{"formula": "GeMg4O4Se4Sn", "sg": "No. 8", "xc": "LDA", "remark": "doubtful: the cell and its end members may not have kept one structure", "mixing enthalpy with respect to Cm Mg2GeO2Se2 and Cm Mg2SnO2Se2 [meV atom⁻¹]": -18.40}